First-principles data

Sc2Al3Ge2 (100) in C2/m, 4.8 Å film; DFT-PBEsol; work function: 4.09 eV
PtPd3P (110) in C2/m, 10.6 Å film; DFT-PBEsol; work function: 4.80 eV